First-principles data

Within r2SCAN+rVV10, CaMg₅As₄ [P-3m1, no. 164] (-4.5% biaxial strain in the (10-10) plane) is found to have a mean atomic volume of 20.8 Å³ per atom. ScIn₂AlO₆ [C2/m, no. 12] was studied in DD-r2SCANH, where its theoretical band gap Eg equals 3.94 eV. Ca₃Cu₂Zn₂P₄ [P-3m1, no. 164] (-3% uniaxial strain along [0001]) was studied in HSE, where its theoretical minimum direct energy gap equals 1.003 eV. Rb₂AcYTeS₃ [Pm, no. 6] was studied in HSE, where its theoretical band gap Eg equals 2.80 eV. Cs₂PdBr₃Cl [Amm2, no. 38] was studied in LC-ωPBE, where its incompressibility equals 9 GPa. Within HSE, CsSiS3 [P-1] (remark: doubtful: the cell's symmetry or starting geometry may have kept it from a lower structure) is found to have a crystallographic density Dx of 2.982 g/cm^3, a mean NN distance of 2.416 angstrom and an average first-shell bond length around the S site of 2.184 angstrom. Lu₄Cu₄O₄SSe₃ [P4mm, no. 99] was studied in GGA-PBEsol, where its mean atomic volume equals 15.0 Å³ per atom. Within GGA-PBEsol, Mn₃MoCo₄ [I4/mmm, no. 139] (remark: doubtful) is found to have an incompressibility of 239 GPa. HfMn₃P₂ [I4mm, no. 107] was studied in HSE (remark: doubtful), where its mean atomic volume equals 15.5 Å³ per atom. KNaF2 [R-3m] was studied in SCAN+rVV10, where its theoretical band gap Eg equals 4.16 eV. TaNb₂W₂V [Cmmm, no. 65] was studied in PET-OMAD-S (machine-learned potential), where its mean atomic volume equals 16.2 Å³ per atom. InAl₃N₂As₂ [P3m1, no. 156] was studied in PET-MAD-S 1.6 (machine-learned potential), where its Hill-averaged shear modulus GH equals 45.37 GPa, its Young's modulus E in the Hill approximation equals 117.9 GPa, its elastic stiffness constant C11 equals 151.7 GPa, its elastic stiffness constant C12 equals 57.49 GPa, its elastic stiffness constant C13 equals 68.71 GPa and its elastic stiffness constant C33 equals 198.3 GPa. PdAuCuIn [Pmmm, no. 47] was studied in PET-OMat-S (machine-learned potential), where its mean atomic volume equals 16.5 Å³ per atom. Within BEEF-vdW, AuSeO₃ [P-1, no. 2] (remark: doubtful: it relaxed to a cell whose proportions differ from the given one's by over 8%) is found to have a mean atomic volume of 19.3 Å³ per atom. Cs₂LiAuF₆ [I4/mmm, no. 139] (+6.75% shear strain between [110] and [001]) was studied in r²SCAN, where its lowest Γ-point phonon frequency excluding acoustic modes (imaginary reported as negative) equals 53.03 1/cm, its ⟨ε∞⟩ equals 2.574 and its mean long-wavelength refractive index equals 1.604. TiSnPtSe6 [P312] (at 1.5 GPa) was studied in r2SCAN+rVV10, where its relative volume variation equals -4.694 %.